First-principles data

Copper substituting for zinc (Cu(Zn)) in ordered Mg0.25Zn0.75Se in P-43m, #215 (alloy with an ordered atomic arrangement) was studied in DD-RSH-CAM (remark: this method missed its lab check on levels), where its emission linewidth at 300 K for hole capture by the -1 charge state equals 0.27 eV.